[DFT-LDA] monoclinic Cr₅Te₈ (space group C2/m, #12), Mn atom occupying a Cr lattice site (7-fold site), 1 in 10: substitution energy = 0.06 eV
[SevenNet-l3i5 (machine-learned potential)] tetragonal Pb₄Al₂TaNbO₁₂ (space group I4/mmm, #139): bulk modulus B_0 = 168 GPa
[DFT-LDA] Ge2SiC (space group R3m): density of states within about 0.2 eV of the Fermi energy = 0.141 states/eV per atom, mean Fermi speed = 4.048 10⁵ m/s
[DFT (PBE)] monoclinic CdSn₂O₃ (space group Cm, #8): theoretical electronic band gap = 0.90 eV
[PET-OMat-S (machine-learned potential)] Al6P4SbAs (space group Cm): volume per atom = 22.6 Å3/atom
[DFT (PBE)] MnP-type NiSi (space group Pnma, #62), (1 0 0)-oriented surface, 7.7 Å film: density of states within about 0.2 eV of the Fermi energy = 0.553 states/eV per atom
[DFT (PBEsol)] Mo3S4Se2, neutral S-on-Se antisite (site 2 of 2) in a sheet, 27-atom cell (remark: doubtful): electron affinity χ = 4.02 eV
[PBE+D3] rhombohedral Cd₂SSe (space group R3̄m, #166), Cl atom occupying a S lattice site, 14.3% Cl: density of states within about 0.4 eV of the Fermi energy = 0.076 states/eV per atom